- LaLuO3(121) (space group Pnma): r2SCAN meta-GGA E_surf 1.20 J/m²
- Na22Sb7S31(-111) (space group P1): r2SCAN meta-GGA E_surf 0.25 J/m²
- MnSn5O12(010) (space group Pmmm): r²SCAN+rVV10 (remark: may be polar) E_surf 1.60 J/m²
- Zn2Ti3Ta2O13(001) (space group P-1): r2SCAN meta-GGA E_surf 1.07 J/m²
- ZnSnP2(11-20) (space group P31m): r²SCAN+rVV10 E_surf 0.76 J/m²
- Sr8PtBi5 (space group I-4), (001) surface: r²SCAN+rVV10 E_surf 0.67 J/m²
- NaTa(BO3)2(0001) (space group R-3): r2SCAN meta-GGA (remark: may be polar) E_surf 1.13 J/m²
- antiferrodistortive SrTiO3(100): r2SCAN meta-GGA E_surf 1.18 J/m²